Calculated properties

We ran optPBE-vdW on tetragonal ZrTi<sub>2</sub>Ru in P4mm and found that its lowest zone-center optical phonon frequency (negative if imaginary) is 127.0 cm-1. When monoclinic Na<sub>2</sub>LiAgBe<sub>4</sub>Sb<sub>4</sub> in C2/m is calculated with hybrid DFT (HSE06), the computed electronic band gap is 0.9 eV. We ran DFT (r2SCAN) on tetragonal HfZrSn<sub>2</sub>Te<sub>8</sub> in I-4m2 and found that its mass per unit volume is 6.013 g/cm3, its avg. NN distance r<sub>NN</sub> is 2.797 Å, its lattice parameter a is 9.504 Å, its c is 9.343 Å and its average of the 4 shortest interatomic distances from the Te site is 2.976 Å. When monoclinic GaSbTe<sub>3</sub> in P2<sub>1</sub>/m is calculated with DFT-PBEsol, the computed electronic band gap is 0.0 eV. When orthorhombic Na<sub>2</sub>GeBr<sub>2</sub>Cl<sub>2</sub> in Cmmm is calculated with DFT-PBEsol, the atomic volume is 26 A^3/atom. We ran WC on orthorhombic WSi<sub>2</sub>C<sub>3</sub> in Imm2 (+0.75% axial strain in the [001] direction) and found that its mean density of states in a window of roughly ±0.2 eV centred on E<sub>F</sub> is 0.444 states/eV per atom. We ran TASK on orthorhombic TiNbGe in Pmm2 and found that its mean density of states in a window of roughly ±0.2 eV centred on E<sub>F</sub> is 0.473 states/eV per atom. When orthorhombic CrMo<sub>2</sub>Pt<sub>6</sub>Zn<sub>3</sub> in Cmmm is calculated with SevenNet-l3i5 (machine-learned potential) (remark: not the ground state), the atomic volume is 15 A^3/atom. We ran r²SCAN+D4 on InGaAlP3 in C2221 (remark: doubtful: it includes the strain energy of another functional's geometry) and found that its ΔE<sub>f</sub> is -0.5 eV atom⁻¹. When rhombohedral Li<sub>4</sub>SrAs<sub>2</sub> in R-3m is calculated with DFT (r2SCAN), the atomic volume is 19 A^3/atom. We ran PBEsol+DMFT on tetragonal Mn<sub>3</sub>Co<sub>4</sub>Ge in I4/mmm ((100) biaxial strain, ε = +1.6%) and found that its largest long-lived d-shell local moment in the paramagnetic state is 3.408 Bohr magnetons and its highest instantaneous on-site magnetic moment of the d electrons is 3.590 Bohr magnetons. When rhombohedral MgHg<sub>4</sub>S<sub>4</sub>Se in R3m ((0001) biaxial strain, ε = -0.8%) is calculated with PBEsol+D3(BJ), the energy difference ΔE with respect to the unstrained lattice is 0.829 meV/atom and the average in-plane stress (σ<sub>xx</sub> + σ<sub>yy</sub>)/2 (tensile > 0) is -0.665 GPa.